DFT results

Task: estimate the hybrid DFT (HSE06) result for In6GaSb7 (space group R3).
Answer: mean atomic volume 34.1 Å^3/atom

Task: estimate the PET-OMat-S (machine-learned potential) result for InGa2BP4 (space group P-42m).
Answer: mean atomic volume 19.5 Å^3/atom

Q: What does rVV10 give for triclinic C10H12Cl2AgN4O2 (space group #2) (at 1.5 gigapascals)?
A: The mean atomic volume is 9.7 Å^3/atom.

Q: What does rVV10 give for monoclinic molybdenum diselenide (MoSe2) (space group #12) ((100) in-plane biaxial strain of +1.5%)?
A: The mean atomic volume is 21.8 Å^3/atom.